First-principles data

According to MACE-MPA-0 (machine-learned potential), Ti₂Ir in I4/mmm, #139 has a G_VRH of 85.24 GPa, an E_Hill of 226.4 GPa, a single-crystal elastic constant C11 of 323.8 GPa, a single-crystal elastic constant C12 of 178.2 GPa, a single-crystal elastic constant C13 of 162.8 GPa and a single-crystal elastic constant C33 of 319.2 GPa.

According to PET-OMat-S (machine-learned potential), CaN6 in P21/m (remark: doubtful: the cell is unstable against strain in DFT) has a G_VRH of 12.18 GPa, an E_Hill of 30.47 GPa, a polycrystalline Poisson's ratio ν (Hill average) of 0.251, a longitudinal wave velocity of the polycrystalline aggregate of 4.274 km s⁻¹, a vt (polycrystal) of 2.465 km s⁻¹ and a Debye characteristic temperature from elastic data of 332.7 K.

According to PBEsol, MgSn₂P₂ in Cmc2₁, #36 has a G_VRH of 20.12 GPa, an E_Hill of 52.16 GPa, a polycrystalline Poisson's ratio ν (Hill average) of 0.296, a longitudinal wave velocity of the polycrystalline aggregate of 3.925 km s⁻¹, a vt (polycrystal) of 2.112 km s⁻¹ and a Debye characteristic temperature from elastic data of 244.0 K.

According to PBEsol, GaAl₂Bi₃ in Imm2, #44 has a G_VRH of 21.50 GPa, an E_Hill of 55.22 GPa, a polycrystalline Poisson's ratio ν (Hill average) of 0.284, a longitudinal wave velocity of the polycrystalline aggregate of 3.311 km s⁻¹, a vt (polycrystal) of 1.817 km s⁻¹ and a Debye characteristic temperature from elastic data of 190.2 K.